AlH2(EtCp) adsorbed on Al/Co-terminated CoAl(110) was studied in rev-vdW-DF2 (remark: some starts fell apart, so it may be short-lived), where its minimum adsorbate–surface Al–Co distance equals 2.40 Å, its minimum Al(ads)-Al(surf) bond distance equals 2.56 Å, its minimum adsorbate–surface C–Co distance equals 2.06 Å, its minimum adsorbate–surface C–Al distance equals 2.24 Å, its minimum adsorbate–surface H–Co distance equals 1.54 Å and its longest intra-adsorbate C-C bond length equals 1.53 Å.